Crystal & Space group & System & Theory & Result \\
\hline
TaAl5 & R-3c, No. 167 & +1.5% axial strain in the [0001] direction & GGA-PBEsol & mean transverse strain -0.360 % \\
TiCrO4 & Pmn21, No. 31 & - & GGA-PBE & net moment 0.3 μB/atom \\
In2Al3P2As3 & R3m & -0.5% biaxial strain in the (11-20) plane & RPBE & hole mass (harmonic mean over directions) 0.222 m_e; energy relative to the unstrained cell 0.436 meV/atom; mean in-plane stress, positive in tension -0.651 GPa \\
MoAu7 & Fm-3m, No. 225 & - & GGA-PBEsol & calculated band gap 0.0 eV \\